First-principles data

Within r2SCAN+U, Mn₃Cr₂O₈ (C2/m) is found to have an energy above hull (E_hull) of 56 meV per atom and a ρ_calc of 4.85 g/cm3.
Within r²SCAN, Rb₃ErF₆ (Fm-3m) is found to have an Er–F nearest-neighbor distance of 2.13 Å and a Rb–F nearest-neighbor distance of 2.62 Å.
Li₂Cr₂O₇·2H₂O (Cc) was studied in r2SCAN shifted to the HSE06 gap, where its optical absorption edge at 1 μm⁻¹ (direct transitions only) equals 4.31 eV, its calculated energy difference ΔE (absorption onset minus band gap) equals 0.02 eV, its optical absorption edge at 10 μm⁻¹ (direct transitions only) equals 4.39 eV, its 589 nm absorption coefficient due to k-conserving transitions equals 0.00 per μm and its ideal solar cell efficiency for a 0.5 μm thick absorber with direct absorption only equals 0.0 %.
Y6C2Bi3 (I4/mmm) was studied in r2SCAN+rVV10, where its Y–C nearest-neighbor distance equals 2.26 Å and its Y–Bi nearest-neighbor distance equals 3.21 Å.
Hf₃O (R-3c) was studied in r²SCAN, where its size of the O NMR quadrupolar coupling C_Q equals 0.101 MHz and its highest O NQR frequency equals 0.030 MHz.
CrAl2 (Cmcm) was studied in r²SCAN, where its unscreened Drude plasma frequency ħω_p equals 3.69 eV, its lowest of the three principal unscreened plasma energies equals 0.92 eV, its lowest plasmon frequency equals 17.98 eV, its solar absorptivity of the opaque material equals 47 %, its luminous transmittance T_lum for a 10 nm thin film equals 21 % and its spectral width of the hyperbolic regime equals 0.28 eV.
BiCdSe₂Br (C2/m) was studied in r2SCAN with spin–orbit coupling, where its spin splitting ΔE_VB equals 0.00 meV, its valence-band spin-splitting constant equals 0.00 eV Å, its spin splitting Δ_CB equals 0.00 meV and its spin-splitting coefficient α_CB equals 0.00 eV Å.
KBa₄U₃O₁₂ (Im-3m) was studied in r2SCAN+U, where its conduction-band effective mass equals 8.10 m_0.